| compound | symmetry | system | method | result |
|---|---|---|---|---|
| spinel magnesium gallate | - | - | PW91 | E_form -2.2 eV atom⁻¹ |
| La3 O6 Y1 | #8 | - | DFT-PBE | cell length a 13.87 angstrom; lattice parameter b 3.902 angstrom; cell length c 6.680 angstrom; mass per unit volume 6.274 g cm⁻³; mean nearest-neighbour (NN) spacing 2.349 angstrom; β angle of the conventional unit cell 118.2 deg |
| C1 Hf4 N3 | #12 | +1.5% equibiaxial strain in (001) | DFT-PBE | cell length a 10.87 angstrom; lattice parameter b 3.276 angstrom; cell length c 5.544 angstrom; mass per unit volume 13.12 g cm⁻³; mean nearest-neighbour (NN) spacing 2.271 angstrom; min. C–1NN distance 2.260 angstrom |
| Cl1 I1 Tl2 | #123 | - | MACE-MPA-0 (machine-learned potential) | C44 3.42 GPa; Voigt-Reuss-Hill Poisson ratio ν_VRH 0.311 |